- lone W adatom on the Ag-alloyed Ru(0001) surface, with Ag in 25% of top-layer sites: r2SCAN+rVV10 (remark: not checked against measurements; the slab's magnetism may be an artefact; the added element's arrangement is assumed) hopping diffusion barrier in the easiest direction 2.519 eV
- unpassivated Co(0001) surface, reaction SiCl4 → SiCl3* + Cl* (dissociative adsorption), 0.84 nm² surface cell: transition-state theory on r2SCAN+rVV10 (remark: this method missed its lab check on barriers) log10 of the rate constant of crossing the barrier in s⁻¹ (from the adsorbed state, 300 °C) 8.9, log10 of the rate constant of crossing the barrier in s⁻¹ (from the adsorbed state, 400 °C) 9.4
- H₃O⁺-mediated Si–O bond hydrolysis in Si(OSiH₃)F₂–OSiH₃ (SiO₂ cluster model) in aqueous solution, without additional explicit water molecules, etchant 1 mol L⁻¹, associative route: ωB97M-V/C-PCM//B3LYP-D4 (remark: this method missed its lab check; the change with temperature is unreliable; with so few waters the barrier may be far off) log10 of the Eyring rate per bond in s⁻¹ (80 °C, 1 mol/L of etchant) -1.0, log10 of the Eyring rate per bond in s⁻¹ (160 °C, 1 mol/L of etchant) 0.4
- amorphous indium tantalum oxide (In:Ta = 5:1 in atomic ratio) with interstitial hydrogen, EF = E_CBM, μ = ½E(H₂): r²SCAN (remark: a learned potential made the glass; not checked against measurements; single trapped electrons weren't searched, and may be lower in hybrids; some of its traps are shallow in r2SCAN, and may ionise in a larger cell) standard deviation over sites of the formation energy (charge -1) 0.52 eV
- clean β-Si₃N₄(101̄0) surface, etch step HF(g) → F (on 1 Si) + H (on 1 N), with the surface's N-Si parted (HF splitting its H-F bond, starting over Si and N), 1.32 nm² surface cell: RPBE//r2SCAN+rVV10 (remark: not checked against measurements) adsorption energy before reaction (negative if bound) -0.31 eV, reaction energy (from the separated reactants to the product) -2.26 eV
- monoclinic HfO2 (P21/c), Si on Hf's site next to W on Hf's site, net spin 1 μB at charge -1 and 2 μB at charge -2, in a metastable form at charge -1: r²SCAN (remark: may be a broken-symmetry spin state; the host also self-traps holes; such values missed their lab check) emission width at 0 K (hole capture at charge -2) 0.48 eV
- 4H-silicon carbide, defect pair of scandium substituting for silicon and a carbon vacancy (Sc_Si–V_C), 4H polytype, charge -2, spin 1/2, on the hexagonal site of C and the quasi-cubic site of Si, about Cs symmetry, nucleus: Si with 3 C at 1.91 to 1.92 Å, 2.67 Å from the atom with the most spin: r2SCAN on HSE06 geometries (remark: the isotropic part lacks core polarization) isotropic ²⁹Si hyperfine coupling a 27.9 MHz, axial ²⁹Si hyperfine coupling b (A∥ = a + 2b) 1.24 MHz
- the reaction chd* → cyclo[CH2CHCHCHCHCH]* + H* on Ir(111) precovered with 2.9 CH2CHCH2 per nm², 1.03 nm² cell, chd: 1,3-cyclohexadiene: harmonic transition-state theory on optB88-vdW//rev-vdW-DF2 (remark: the same calculation in rev-vdW-DF2 missed its lab check on clean surfaces' barriers; the layer rearranges into a higher form than its reference, and a lower one may exist; any barrier to entering the layer is left out; may be too fast, as any rise to the separated fragments isn't counted) log10 of the reaction probability per collision from the gas (300 °C, if the layer doesn't block it) 0.0
- (CH₃)₃CNH₂(ads) → CH₃C(CH₂)(CH₃)NH₂(ads) + H(ads) on Mo(110) at a CH₂CHCH₂ precoverage of 2.7 nm⁻², surface cell area 1.12 nm²: optB88-vdW//rev-vdW-DF2 (remark: the same calculation in rev-vdW-DF2 missed its lab check on clean surfaces' barriers; any barrier to entering the layer is left out) energy of the transition state relative to the gas-phase reactant -0.33 eV
- single-atom Al adsorbate on free-standing puckered SnSe monolayer: rev-vdW-DF2 (remark: a carrier spreads over the cell; its spin or shape changed in this method; not checked against measurements) binding energy of the free neutral atom to the sheet (positive if bound) 1.85 eV
- the aqueous oxidation of the Si-H bond of SiH(SiH3)2-H (a cluster model of silicon) by HO2⁻, 4 further explicit waters, etchant at 1 mol/L, multistep oxidation: LC-ωPBE-D3(BJ)/SMD//B3LYP-D4 (remark: this method missed its lab check) Gibbs energy of the reactant complex relative to the separated reactants (25 °C) 16.6 kJ/mol, Gibbs energy of the first transition state relative to the separated reactants (Si-O forms, 25 °C) 40.0 kJ/mol, Gibbs energy of the intermediate relative to the separated reactants (adduct, 25 °C) 32.6 kJ/mol, Gibbs energy of the second transition state relative to the separated reactants (H-O forms, Si-H breaks and O-O breaks, 25 °C) 105.8 kJ/mol, Gibbs energy of the product complex relative to the separated reactants (25 °C) -408.4 kJ/mol
- sinoite (disilicon dinitride oxide), defect pair of boron substituting for silicon and phosphorus substituting for silicon (B_Si–P_Si), charge +1, spin 1/2, about C1 symmetry, nucleus: Si with 1 O at 1.61 Å and 3 N at 1.70 to 1.82 Å, 1.82 Å from the atom with the most spin: HSE (remark: not fully relaxed; the isotropic part lacks core polarization) principal ²⁹Si hyperfine value (smallest in size) 23.9 MHz, principal ²⁹Si hyperfine value (middle in size) 24.3 MHz, principal ²⁹Si hyperfine value (largest in size) 25.1 MHz